First-principles data

Task: estimate the PBEsol result for ordered LuTe<sub>0.5</sub>S<sub>0.5</sub> [R3m].
Answer: bulk modulus 90 GPa

Q: What does PBEsol give for TaNb<sub>2</sub>TiN<sub>4</sub> [P3m1]?
A: The bulk modulus is 325 GPa.

Task: estimate the PET-OMAD-S (machine-learned potential) result for CdHgZn3Te5 [R3m].
Answer: bulk modulus 44 GPa

Q: What does MACE-MPA-0 (machine-learned potential) give for HfZr3B4 [Cm]?
A: The bulk modulus is 141 GPa.

Task: estimate the HSE12s result for Ca<sub>2</sub>La<sub>4</sub>Sn<sub>2</sub>CN [I4/mmm].
Answer: bulk modulus 68 GPa

Q: What does PBEsol give for BaPdAlGa [R3m]?
A: The bulk modulus is 57 GPa.

Task: estimate the rVV10 result for AlInSi<sub>2</sub>S<sub>6</sub> [Cm].
Answer: bulk modulus 34 GPa

Task: estimate the PBEsol result for Hf2RuZn [P4/mmm].
Answer: bulk modulus 160 GPa

Q: What does MACE-MPA-0 (machine-learned potential) give for ordered AgZn<sub>0.5</sub>Cd<sub>0.5</sub> [I-4m2]?
A: The bulk modulus is 71 GPa.

Task: estimate the PET-OMat-S (machine-learned potential) result for La<sub>2</sub>YRu<sub>3</sub>Si<sub>6</sub> [C2/m].
Answer: bulk modulus 113 GPa

Q: What does HSE06 give for CaSc<sub>2</sub>Ir<sub>3</sub> [P4/mmm]?
A: The bulk modulus is 138 GPa.

Task: estimate the PBEsol result for LiZrRuAs [F-43m].
Answer: bulk modulus 156 GPa

Q: What does SevenNet-l3i5 (machine-learned potential) give for Cu<sub>4</sub>Fe<sub>2</sub>SiGeS<sub>8</sub> [Pm]?
A: The bulk modulus is 77 GPa.

Q: What does PET-OMAD-S+D3(BJ) (machine-learned potential) give for Ca<sub>5</sub>As<sub>7</sub>P [Cm]?
A: The bulk modulus is 55 GPa.

Q: What does EAM (force field) give for Mo3Ni [Pm-3n]?
A: The bulk modulus is 199 GPa.

Task: estimate the vdW-DF-C09 result for Li<sub>2</sub>ZnSnS<sub>4</sub> [I-42m].
Answer: bulk modulus 47 GPa